{"compound": "β-Si3N4", "system": "interstitial Au, charge -2, spin 1/2, about Cs symmetry, nucleus: N with 4 Si at 1.76 to 2.05 Å, 1.88 Å from the atom with the most spin", "method": "DFT-HSE06", "remark": "this charge is never the stable one", "nitrogen-14 hyperfine interaction tensor eigenvalue closest to zero [MHz]": 25.8, "principal component of A(¹⁴N) with the second-largest magnitude [MHz]": 26.4, "¹⁴N HFC tensor principal value of greatest magnitude [MHz]": 46.7, "core-polarization contribution to the ¹⁴N isotropic hyperfine coupling constant [MHz]": -6.24}